Computed values

Formula & System & Theory & Remark & Result \\
\hline
a-Al₂O₃ (7.2 OH/nm²) & reaction O-H* + MoO2Cl2 → O-MoO2Cl* + HCl at a full inhibitor layer of (dimethylamino)dimethyl(octyl)silane (bound by SiMe2(nOct)(NMe2) + H* → SiC10H23* + C2H7N; 2.7 per nm²), less one molecule per cell,, in-plane cell area 1.11 nm², pressure of the gas 10 Pa & transition-state theory on HSE06-D3(BJ)//r2SCAN+rVV10 & not checked against measurements; from a constrained structure, not a true saddle; one patch of a glass that a learned potential made; the slab has a lower form; the top may be a constrained point on the way into the layer; with estimated vibrations & log10 of the first-order rate constant for reaction of the adsorbed species, in s⁻¹, at 400 °C 10.6; log10 of the reactive uptake coefficient at 400 °C -2.1 \\
bare iridium(111) & HfCl4 adsorbed on a full inhibitor layer of (dimethylamino)trimethylsilane (bound by SiMe3(NMe2) → SiC5H14N* + ½ H2; 1.9 per nm²), less one molecule per cell,, A = 1.59 nm² per cell & transition-state theory on r2SCAN+rVV10 & not checked against measurements; with estimated vibrations & Arrhenius desorption activation energy of the intact molecule at 250 °C 2.51 eV; log10 A (s⁻¹), molecular desorption, 250 °C 17.3; log10 k_des (k_des in s⁻¹) for desorption of the intact molecule at 150 °C -12.6; log10 k_des (k_des in s⁻¹) for desorption of the intact molecule at 250 °C -6.9; log10 k_des (k_des in s⁻¹) for desorption of the intact molecule at 350 °C -3.0 \\